Simulation summary

Task: estimate the r2SCAN+rVV10 result for LaMgAsI2 in P3m1.
Answer: enthalpy of formation -1.40 eV atom⁻¹

Task: estimate the r2SCAN meta-GGA result for Na2Mg2Br3Cl3 in R3.
Answer: enthalpy of formation -1.90 eV atom⁻¹